We ran r2SCAN+U on FePO4·2H2O (space group P2_1/c) and found that its mean electron mass is 17.00 m_e.